Compound, Space group, Theory, Result
PtRhNiTa, "I-4m2, #119", r2SCAN meta-GGA, calculated Eg 0.00 eV
TiWO4, Cmmm, r2SCAN+U, Ti 3d electron count per atom (filled states) 1.8; centre of gravity of the occupied Ti 3d states with respect to the top of the valence band -5.46 eV; W 5d electron count per atom (filled states) 3.5; centre of gravity of the occupied W 5d states with respect to the top of the valence band -4.33 eV; O 2p electron count per atom (filled states) 4.9; centre of gravity of the occupied O 2p states with respect to the top of the valence band -4.87 eV
CrFeSe4, "C2/m, #12", r2SCAN+rVV10, Fe 3d electron count per atom (filled states) 6.4; mean energy of the filled iron 3d states measured from the Fermi level -3.49 eV; Cr 3d electron count per atom (filled states) 4.8; mean energy of the filled chromium 3d states measured from the Fermi level -2.25 eV; Se 4p electron count per atom (filled states) 4.4; mean energy of the filled selenium 4p states measured from the Fermi level -3.15 eV
LaAgCd, P-6m2, r2SCAN meta-GGA, DOS at EF 0.55 per eV per atom
AgCuMgF6, P-31c, HSE06 hybrid DFT, calculated Eg 1.20 eV
KNb4O5F, P4/mmm, r2SCAN meta-GGA, mean Bader effective charge QB of K 0.88 e; mean Bader effective charge QB of Nb 1.59 e; mean Bader effective charge QB of O -1.29 e; mean Bader effective charge QB of F -0.81 e
Mn2TbBaO6, "Cmmm, #65", r2SCAN+U, mean Bader effective charge QB of Ba 1.56 e; mean Bader effective charge QB of Tb 2.23 e; mean Bader effective charge QB of Mn 1.89 e; mean Bader effective charge QB of O -1.26 e
V2TaTi2B6, "Cmmm, #65", r2SCAN meta-GGA, DOS at EF 0.23 per eV per atom
OsBa2RbO5, "Immm, #71", r2SCAN meta-GGA, average osmium spin moment with its induced spin polarisation included 2.64 μB
Pd12Mn3V, "P4/mmm, #123", r2SCAN meta-GGA, modulus of rigidity (G) 63.4 GPa; Young's modulus of elasticity 169 GPa; Poisson's ratio 0.33; D_calc 10.5 g/cm³; inverse volume compressibility 165 GPa; universal anisotropy index A^U 1.2
SnAuTe3, "P-1, #2", r2SCAN+rVV10, Au 5d electron count per atom (filled states) 9.6; mean energy of the filled gold 5d states measured from the Fermi level -4.81 eV; Sn 5s electron count per atom (filled states) 1.9; mean energy of the filled tin 5s states measured from the Fermi level -6.03 eV; Sn 5p electron count per atom (filled states) 2.0; Te 5s electron count per atom (filled states) 1.9
In4CoLa, "Pmma, #51", r2SCAN meta-GGA, magnitude of the Co quadrupole coupling constant 11.9 MHz; maximum cobalt nuclear quadrupole resonance (NQR) frequency 2.43 MHz
RuInSr2O6, "P2_1/c, #14", r2SCAN meta-GGA, elastic constant C46 1.6 GPa
LaPt2Zn4, P42/mnm, r2SCAN meta-GGA, real part ε1 of the complex permittivity for 633 nm light -8.1; absorptive part ε2 of the complex permittivity for 633 nm light 19
Mn4NbMg, "F-43m, #216", r2SCAN meta-GGA, E_f 0.09 eV per atom
Ga2ZnNi2, "P-3m1, #164", r2SCAN meta-GGA, Bader volume averaged over Ni sites 12.9 Å^3; Bader volume averaged over Zn sites 12.4 Å^3; Bader volume averaged over Ga sites 14.6 Å^3
Fe6CrGe, "Pm-3, #200", r2SCAN meta-GGA, mean Bader effective charge QB of Cr 0.44 e; mean Bader effective charge QB of Fe 0.01 e; mean Bader effective charge QB of Ge -0.51 e
Ag4AuZn2, Pbam, r2SCAN meta-GGA, DOS at EF 0.28 per eV per atom
C7H9CuMo3N5O10, "P2_1/m, #11", r2SCAN+rVV10, zz component of the Cu electric-field-gradient tensor in its principal axis system -13.3 ×10²¹ V/m²; quadrupole asymmetry parameter for copper 0.06; magnitude of the Cu quadrupole coupling constant 70.8 MHz; maximum copper nuclear quadrupole resonance (NQR) frequency 35.4 MHz
Hg3AgAs2Cl3, "C2/c, #15", r2SCAN+rVV10, closest As–As contact distance 2.37 Å; first-neighbor distance r(Ag–Cl) 2.48 Å; first-neighbor distance r(Hg–As) 2.49 Å
V3As2, "P4/m, #83", r2SCAN meta-GGA, K0 107 GPa
BaCuV2O7, Pnma, r2SCAN meta-GGA, effective density of states in the valence band at room temperature 1.6e+21 cm^-3; energy separation to the next valence band of the same spin 0.00 eV; ΔE to VB top of opposite spin 0.18 eV
Fe5NbTi4, "P4/mmm, #123", r2SCAN meta-GGA, V/N 13.1 Å3/atom
ZnNiFeF6, P42nm, HSE06 hybrid DFT, calculated Eg 3.22 eV